First-principles data

Task: estimate the LDA result for the (100) facet of orthorhombic AuAg4Al [Cmmm] (7.8 Å film).
Answer: density of electronic states g(E) within roughly 0.2 eV on either side of the Fermi level 0.367 states/eV per atom

Q: What does r²SCAN give for orthorhombic TiSiGe [Fdd2]?
A: The volume per atom is 14.9 Å³/atom.

Task: estimate the r2SCAN+rVV10 result for a Cd atom occupying a Ga lattice site (Cd_Ga) (next to 4 As) in tetragonal ordered GaAs0.8Sb0.2 [I-4] (1 in 20) (remark: doubtful: it includes the strain energy of another functional's geometry).
Answer: substitution energy E_sub 0.97 eV

Task: estimate the HSE06 result for the (101) facet of tetragonal Nb5WMn4 [P4/mmm] (12.0 Å film).
Answer: density of electronic states g(E) within roughly 0.2 eV on either side of the Fermi level 0.388 states/eV per atom, spin polarization near the Fermi level -1.91 % and largest single-site spin moment (m_max) 4.229 μ_B

Task: estimate the PET-MAD-S 1.6 (machine-learned potential) result for PdSn2 [Fm-3m].
Answer: polycrystalline shear modulus in the Voigt-Reuss-Hill approximation 21.03 GPa, polycrystalline Young's modulus (Hill) 57.99 GPa, elastic stiffness c11 120.8 GPa, elastic stiffness c12 58.87 GPa, elastic stiffness c44 16.15 GPa and Voigt-Reuss-Hill Poisson ratio ν_VRH 0.379

Task: estimate the vdW-DF-cx result for the (010) facet of orthorhombic Nb2Co3Ag [Ama2] (12.4 Å film) (remark: doubtful: it includes the strain energy of another functional's geometry).
Answer: surface energy 2.57 J m-2

Task: estimate the HISS result for a 2D sheet of monoclinic HfZrS2Se2 [Pm] (1 layer) (remark: doubtful).
Answer: conduction-band effective mass 0.44 m_e

Q: What does HSE06 give for the (100) facet of tetragonal LaCu2P2 [I4/mmm] (5.8 Å film)?
A: The work function Φ is 4.10 eV.

Q: What does HSE06 give for the (100) facet of tetragonal BaMn2Ge2 [I4/mmm] (6.0 Å film) (remark: doubtful: it includes the strain energy of another functional's geometry)?
A: The surface energy is 1.24 J m-2.

Task: estimate the r²SCAN result for monoclinic Co2ZnB [P2_1/m].
Answer: volume per atom 9.8 Å³/atom

Task: estimate the HSE06 result for Hf substituting for Ti in Ti3Ir2Sn3 [P-62m] (1 in 9).
Answer: substitution energy E_sub -0.05 eV

Task: estimate the PET-OMat-S (machine-learned potential) result for a Bi atom occupying a Te lattice site (Bi_Te) in orthorhombic Sc2Se2Te [Immm] (1 in 9).
Answer: substitution energy E_sub 1.90 eV

Task: estimate the PBEsol result for the (110) facet of orthorhombic CaZn2Sb2 [Amm2] (12.2 Å film) (remark: doubtful: the cells may differ in a second way, such as a distortion that only some of them made, so their differences needn't come from the stated change).
Answer: surface energy 0.74 J m-2

Task: estimate the r2SCAN+SOC result for the (001) facet of tetragonal Ta2W [I4/mmm] (4.9 Å film) (remark: doubtful).
Answer: density of electronic states g(E) within roughly 0.2 eV on either side of the Fermi level 0.777 states/eV per atom

Task: estimate the r2SCAN+D3(BJ) result for a neutral vacant Br site (Va_Br) (next to 1 Cu) in monoclinic CuZrBr6 [C2] (32-atom cell).
Answer: average outward displacement of the defect's nearest neighbors 0.322 angstrom and maximum change in position of a host atom 0.973 angstrom

Task: estimate the PBEsol result for a thin film exposing the (11-20) face of Sc2SiS (about 7 Å thick ({110} on the underlying cubic axes)).
Answer: work function Φ 3.88 eV